Task: estimate the ωB97M-V/SMD//B3LYP-D4 result for the transition state in the aqueous oxidation of the Ge-H bond of Ge(GeH3)3-H (a cluster model of germanium) by ClO⁻ (3 further explicit waters, etchant at 1 mol/L, one-step oxidation; at this point: Ge-O forms, H-O forms, Ge-H breaks and O-Cl breaks).
Answer: bond order (Wiberg) of the Ge–H linkage to the departing fragment 0.67, partial charge on the central Ge from IAO population analysis 0.04 e, leaving-hydrogen IAO charge 0.05 e and Wiberg bond order of the Ge–O bond being formed 0.11